When Cu_4/F-TiN(111) (full F layer on the next N sites) (most stable configuration found, no reaction with the surface) is calculated with r2SCAN+rVV10 (remark: this method missed its lab check; the intact adatom is only metastable; an idealized termination), the Eb/n relative to isolated adatoms (positive = attractive) is 1.67 eV and the reaction energy for cluster(N) → cluster(N−1) + isolated adatom, all adsorbed is 2.29 eV.

When CH3CH2I(ads) → C2H5(ads) + I(ads) on Ru(0001) at a CH2CHCHCH2 precoverage of 2.0 nm⁻² (lateral cell area: 1.02 nm²) is calculated with RPBE//rev-vdW-DF2 (remark: the barrier may be too low, as DFT didn't follow the whole path; any barrier to entering the layer is left out), the transition-state energy relative to the gas-phase reactant is 0.08 eV.

We ran r²SCAN on an H atom (neighbours In at 1.93 Å (which has 5 O), In at 1.99 Å (5 O); nearest O at 2.63 and 2.69 Å) at an O vacancy holding two H (charge +2; as one H on metal and a hydroxyl; the missing O was bonded to 3 In and 1 Zn; nearest metals In at 2.1 Å, In at 2.2 Å, Zn at 2.7 Å, In at 2.7 Å and Zn at 2.9 Å) in amorphous 3:1:1 indium-gallium-zinc oxide (remark: such values missed their lab check, which had only other elements; a learned potential made the glass; the sign means little, as η is near 1) and found that its C_Q(²H) is 0.030 MHz and its EFG asymmetry parameter η is 0.93.

We ran rev-vdW-DF2//r2SCAN+rVV10 on the reaction ZrCl4 → ZrCl3* + Cl* (dissociative adsorption) on fully dehydroxylated α-quartz SiO2(0001) surface terminated by siloxane bridges (lateral cell size 1.44 nm²) (remark: not checked against measurements) and found that its reactant Ead (negative for exothermic adsorption) is -0.37 eV and its reaction energy from separated reactants to product at the most stable site found is 2.99 eV.

When a Ga atom (in a molecule with no bond to the surface; bonded to 3 C) of intact adsorbed GaEt3 on clean Rh(111) (at a coverage of 1.01/nm²) is calculated with r2SCAN ΔSCF on r2SCAN+rVV10 geometries (remark: not checked against measurements; at best metastable, as a reacted form is lower), the initial-state part of the Ga 2p3/2 shift (relative to Ga bonded to 3 C in gaseous GaEt3, after adding the adsorbate-free surface's work function) is 1.66 eV.

When an ordered monolayer of the alkene C6H12 (Si-H* + R-CH=CH2 → Si-CH2CH2R*, R = butyl) on Si(110), with one H on each top Si atom (4.79 molecules per nm², 2 per cell) is calculated with rev-vdW-DF2 (remark: this kind of calculation missed its lab check; such tilts were far too large), the avg. tail tilt vs. surface normal is 11 °.

When the band of the rock of CH3 bonded to Ga (the higher in wavenumber of 2 such; one mode per cell) at the reacting site after the step GaMe3 → GaMe2* + Me* on clean Mo(110) (A_cell = 1.1 nm²) is calculated with r2SCAN+rVV10 (remark: not checked against measurements; the product may have lower forms), the absolute IR intensity A per cell (E-field perpendicular to the surface) is 17 km/mol.

We ran r2SCAN molecular dynamics on the recoil ejection of HfF5 from the surface of monoclinic-phase HfO2 (-111), bare prior to replacing O with 2 F (10.7 per square nanometre) (kick along the outward normal to the group HfF5 as a whole with ligands that it shared with its neighbours, which has 2 Hf-F and 3 F-Hf bonds to the surface and whose Hf lies 1.89 Å below the highest atom, 1.31 nm² cell at 0 K, one trajectory after a recoil of 8.789 eV, the departing fragment being the kicked atoms with any ligands that hung on them, less any that have broken away) (remark: may be off, as the trajectory didn't conserve energy well) and found that its maximum restoring force on the departing fragment is 5.29 eV/Å and its height gained by the departing fragment at the maximum pull-back force is 0.61 Å.

We ran r2SCAN+rVV10 on the short-circuited TiN(111)/Pca2_1-Hf0.5Zr0.5O2(001)/TiN(111) heterostructure with each electrode terminated by its Ti plane (8 cation planes thick, ordered alloy, rock-salt TiN strained to fit the film, abrupt single-domain model, polarization counted from cubic fluorite, with Nb in place of all the outermost cations and 1/2 O added for each outermost cation at its top interface, polarized toward the top interface) (remark: not checked against measurements) and found that its polarization along the film normal for the mid-film structure at zero electric field, with respect to cubic fluorite is 57.5 μC cm⁻², its electric displacement D at the film center is 58.4 μC cm⁻², its out-of-plane strain at the film center relative to bulk with the same in-plane lattice parameters is -0.1 % and its mean out-of-plane polar cation–anion displacement δz in the bulk crystal is 0.29 Å.

When an O atom (bonded to 2 In and 1 Ga; 3.24 Å from the defect) at an O vacancy (charge +2; the missing O was bonded to 1 In and 2 Ga; nearest metals Ga at 2.1 Å, Ga at 2.2 Å, In at 2.3 Å, Ga at 3.2 Å and In at 3.5 Å) in amorphous In-Ga-O with In:Ga = 2:1 is calculated with LAK on r2SCAN geometries (remark: such values missed their lab check; a learned potential made the glass), the ¹⁷O quadrupolar coupling constant C_Q is 4.66 MHz.

We ran rev-vdW-DF2 on the reaction C2H5* → C2H4* + H* on Ir(100) (remark: this method missed its lab check) and found that its activation energy (Ea) relative to the adsorbed reactant state is 0.25 eV.

When aluminum-site iron in w-AlN (charge 0, spin 5/2, about C3v symmetry, nucleus: Al with 4 N at 1.89 to 1.90 Å, 4.97 Å from the atom with the most spin) is calculated with r2SCAN on HSE06 geometries, the ²⁷Al nuclear quadrupole coupling constant (NQCC) is 1.85 MHz and the Voronoi spin population of the atom is 0.001 electrons.

We ran transition-state theory on r2SCAN+rVV10 on the reaction CH3* + H* → CH4(g) (recombinative desorption) at two bonded surface atoms (Al-CH3 and As-H) on otherwise bare AlAs(110) surface (lateral cell size 1.36 nm²) (remark: this method missed its lab check on barriers; a higher saddle may lie on the way) and found that its log_10 of the elementary rate constant k in s⁻¹ for passage over the barrier at T = 400 °C is 3.1, its log_10 of the elementary rate constant k in s⁻¹ for passage over the barrier at T = 550 °C is 4.8 and its log_10 of the elementary rate constant k in s⁻¹ for passage over the barrier at T = 700 °C is 6.1.

When Si–Ge bond cleavage in Si(GeH3)(OH)2-GeH3 (a cluster model of SiGe) by OH⁻ in aqueous solution (4 additional explicit H₂O, etchant at 1 mol L⁻¹, associative reaction path) is calculated with LC-ωPBE-D3(BJ)/SMD//B3LYP-D4 (remark: this method missed its lab check; in ωB97M-V/SMD it lies below a neighboring minimum, so is no barrier from that side), the Gibbs energy of the Si–Ge cleavage transition state (TS2) at 25 °C measured from the reactants at infinite separation is 21.2 kJ mol⁻¹.

We ran HSE on an In vacancy in the interface region of Al2O3 on In-terminated InP(001) (0.2 Å deep in InP, measured from interface 1 (upper cation-terminated (001) face of InP against Al2O3), 3 O + 2 P neighbours) (remark: one site in one model; one charge is only metastable; the defect moves or rebonds away from this site; includes a wider rearrangement of the stack; this method missed its lab check) and found that its Fermi level above the amorphous Al2O3 VBM at which charge states +1 and 0 have equal formation energy is 4.97 eV and its trap depth below the conduction band of amorphous Al2O3, +1/0 transition is 0.47 eV.

We ran r²SCAN on Mg substituting for W at the (114)[1-10] symmetric tilt grain boundary in C11b WSi2 (one solute atom per 0.82 nm²) (remark: not checked against measurements) and found that its energy change on moving the solute from a substitutional site in bulk WSi2 to the most stable segregation site is -1.41 eV.